MgHfO3 in #148 by DFT (r2SCAN) (remark: doubtful) → hole conductivity effective mass (directional harmonic mean) 2.145 mₑ
ordered AlP0.2Sb0.8 in #82 by DFT-PBEsol → hole conductivity effective mass (directional harmonic mean) 0.234 mₑ, arithmetic mean of the Voigt and Reuss shear moduli 31.58 GPa, VRH Young's modulus 80.44 GPa, C11 94.95 GPa, C12 37.87 GPa
BaZnTiSe4 in #125 by r2SCAN+D3(BJ) → hole conductivity effective mass (directional harmonic mean) 0.759 mₑ
In2Al3GaP4As2 in #5 by optB88-vdW → hole conductivity effective mass (directional harmonic mean) 0.223 mₑ
Be3Zn2CdSe3Te3 in #157 by MS1 → hole conductivity effective mass (directional harmonic mean) 0.353 mₑ, alloy formation enthalpy from the P3m1 parent compounds BeCdSeTe and BeZnSeTe -1.775 meV per atom
Fr2Zn2Te3 in #12 by r2SCAN+D3(BJ) (remark: doubtful) → hole conductivity effective mass (directional harmonic mean) 0.838 mₑ
Sr5CaO6 in #12 by r2SCAN+D3(BJ) → hole conductivity effective mass (directional harmonic mean) 0.895 mₑ
MgZn3Cd2S2Se4 in #8 by DFT (r2SCAN) → hole conductivity effective mass (directional harmonic mean) 0.409 mₑ, alloy formation enthalpy from the Cm parent compounds MgZn5S2Se4 and MgCd5S2Se4 10.76 meV per atom
BSb in #136 by hybrid DFT (HSE06) → hole conductivity effective mass (directional harmonic mean) 0.271 mₑ
SrAlInGe2O8 in #143 by DFT-PBEsol (remark: doubtful) → hole conductivity effective mass (directional harmonic mean) 6.269 mₑ
Lu6IrO12 in #148 by HISS → hole conductivity effective mass (directional harmonic mean) 2.127 mₑ, maximum local spin moment 1.594 μ_B
MgCdZn3Te5 in Imm2 by MS0 → hole conductivity effective mass (directional harmonic mean) 0.283 mₑ
ordered Cs0.25K0.75AcCl4 in #166 by DFT (r2SCAN) (remark: doubtful) → hole conductivity effective mass (directional harmonic mean) 6.098 mₑ
LaFAt2 in #160 by r2SCAN+rVV10+SOC → hole conductivity effective mass (directional harmonic mean) 0.423 mₑ
HgGaTeI in #156, isolated sheet, 3L by optB88-vdW → hole conductivity effective mass (directional harmonic mean) 3.479 mₑ
ordered Ga0.25Al0.75P0.5Sb0.5 in #8 by DFT (r2SCAN) → hole conductivity effective mass (directional harmonic mean) 0.208 mₑ, arithmetic mean of the Voigt and Reuss shear moduli 40.94 GPa, VRH Young's modulus 102.4 GPa, νH 0.251, Vickers hardness predicted by an empirical model 6.182 GPa, vL (polycrystal) 5.657 km/s
Zn2CuGaS4 in I-42m by TASK → hole conductivity effective mass (directional harmonic mean) 0.740 mₑ
Al2ZrO5 in #63 by DFT (r2SCAN) → hole conductivity effective mass (directional harmonic mean) 1.183 mₑ
InSbS3 in #12, isolated sheet, 1 monolayer by r2SCAN+D3(BJ) → hole conductivity effective mass (directional harmonic mean) 0.810 mₑ
Li4HfTi3Rh4Pb4 in P-43m by DFT (r2SCAN) (remark: doubtful) → hole conductivity effective mass (directional harmonic mean) 0.753 mₑ
HfTeSe4 in #12, isolated sheet, 3L by DFT (r2SCAN) → hole conductivity effective mass (directional harmonic mean) 0.196 mₑ
β-quartz GeO2 by DFT-PBEsol (remark: doubtful) → hole conductivity effective mass (directional harmonic mean) 3.479 mₑ
Mg2Ge2PSb3 in C2 by DFT-PBEsol → hole conductivity effective mass (directional harmonic mean) 0.116 mₑ, arithmetic mean of the Voigt and Reuss shear moduli 19.49 GPa, VRH Young's modulus 51.49 GPa, ω_max(Γ) of the simulation cell 349.0 cm^-1, νH 0.321, vL (polycrystal) 4.144 km/s
Na4SiCN4 in #12 by TASK → hole conductivity effective mass (directional harmonic mean) 2.631 mₑ